Computed values

Mg5Ag5Zn2 [C2/m] was studied in SOGGA11, where its DOS within ~0.4 eV of EF equals 0.329 states/eV per atom.
Hg substituting for Ga in B2 CoGa [Pm-3m] (1 in 16) was studied in DFT (r2SCAN), where its DOS within ~0.4 eV of EF equals 0.557 states/eV per atom.
Nickel incorporated on the aluminum sublattice (site 2 of 3) in La2PtPd3Al4 [No. 115] (site fraction 1/16) was studied in hybrid DFT (HSE06) (remark: doubtful: it includes the strain energy of another functional's geometry), where its energy of substitution equals 1.53 eV.
Within DFT (r2SCAN), the neutral oxygen interstitial in PtNb2Se6 [No. 12] (27-atom supercell, elemental reference states) (remark: doubtful: it includes the strain energy of another functional's geometry) is found to have a formation enthalpy of -0.29 eV.
The neutral carbon interstitial in filled skutterudite LaPt4Ge12 (34-atom supercell, elemental reference states) was studied in DFT-PBEsol, where its formation enthalpy equals 2.49 eV.
Within r2SCAN+D3(BJ)-ATM+SOC, Ca2BiF [No. 129] is found to have a calculated direct band gap of 0.521 eV.
Within DFT (r2SCAN), the neutral silver vacancy in Y4Ag [No. 139] (cell size N_atoms = 25) is found to have a DOS within ~0.4 eV of EF of 1.488 states/eV per atom.
Within DFT-PBEsol, the (100) Sc4GeO8 surface [No. 12] (t_film = 5.0 Å) is found to have a valence band maximum below the vacuum level of 6.21 eV.